Simulation summary

Task: estimate the r2SCAN result for Ag$_{2}$Te$_{2}$O$_{7}$ (space group Imma, no. 74).
Answer: reflectance (450 nm) 15 %, reflectance (550 nm) 15 %, reflectance (633 nm) 14 % and reflectance (650 nm) 14 %

Q: What does r2SCAN+U give for BiFe$_{2}$ScO$_{6}$ (space group R3, no. 146)?
A: The bulk modulus is 160 GPa.

Q: What does r2SCAN give for Ca$_{2}$Ag$_{3}$Ga$_{2}$ (space group C2/m, no. 12)?
A: The permittivity at 633 nm (ε1) is -12 and the permittivity at 633 nm (ε2) is 14.

Task: estimate the r2SCAN result for FeAsP (space group P2/m).
Answer: mean Bader basin volume (Fe) 10.1 Å³, mean Bader basin volume (As) 15.9 Å³ and mean Bader basin volume (P) 15.4 Å³

Task: estimate the r2SCAN+rVV10 result for C$_{8}$H$_{8}$Cl$_{2}$Pt (space group P2$_{1}$/c, no. 14).
Answer: cohesive energy with spin-orbit coupling 4.71 eV/atom

Q: What does r2SCAN give for Ir$_{2}$TiSi (space group Cmcm, no. 63)?
A: The volume is 14.2 Å³/atom.

Q: What does r2SCAN give for TaRu$_{6}$In$_{5}$ (space group Cmmm, no. 65)?
A: The field gradient Vzz (Ta) is 2.45 ×10²¹ V/m², the field gradient's asymmetry (Ta) is 0.06, the quadrupole coupling size (Ta) is 188 MHz and the highest NQR line (Ta) is 40.2 MHz.

Q: What does r2SCAN give for NiP$_{4}$ (space group C2/m, no. 12)?
A: The electrons per atom (filled shells, Ni 3d) is 8.8, the band centre from the Fermi level (filled shells, Ni 3d) is -3.08 eV, the electrons per atom (filled shells, P 3p) is 3.4 and the band centre from the Fermi level (filled shells, P 3p) is -5.37 eV.

Q: What does r2SCAN+rVV10 give for BaPt2Sb2 (space group C2/m)?
A: The permittivity at 633 nm (ε1) is 0.97 and the permittivity at 633 nm (ε2) is 14.

Task: estimate the r2SCAN result for FeCo$_{3}$ (space group Pm$\bar{3}$m, no. 221).
Answer: plasma frequency 7.18 eV, rms Fermi velocity 6.39 ×10⁵ m/s, resistivity times mean free path 7.28 ×10⁻¹⁶ Ω m² and spin polarisation of current 49 %

Task: estimate the r2SCAN result for HfZrAl2 (space group Amm2).
Answer: permittivity at 633 nm (ε1) 2.5 and permittivity at 633 nm (ε2) 17

Task: estimate the r2SCAN result for SrPb$_{2}$IrO$_{6}$ (space group P2$_{1}$/c, no. 14).
Answer: plasma frequency 0.23 eV, rms Fermi velocity 1.21 ×10⁵ m/s, lowest plasma frequency 0.15 eV, highest plasma frequency 0.30 eV and resistivity times mean free path along best axis 728 ×10⁻¹⁶ Ω m²